Computed values

Within HISS, a vacant O site with 2 N occupying 2 adjacent O sites, near the amorphous HfO2/amorphous In2O3 interface (1.3 angstroms inside the In2O3 (amorphous) from interface 1) (remark: one site in one model; a nearby site is lower; a lower state of another sort isn't counted; a lower structure may be missing; not checked against measurements) is found to have an energy of the passivating reaction with atom exchange against N2 and O2 molecules (negative when exothermic), Fermi level mid-gap in amorphous In2O3 of 8.07 eV.

Within HISS, an O vacancy with 2 N in place of 2 O beside it near the interface of amorphous SiO2 on amorphous InGaZnO4 (model 2) (0.4 Å into the amorphous SiO2 from interface 1) (remark: one site in one model; includes a wider rearrangement of the stack; not checked against measurements) is found to have an energy of the passivating reaction with atom exchange against N2 and O2 molecules (negative when exothermic), Fermi level mid-gap in amorphous InGaZnO4 of 8.09 eV.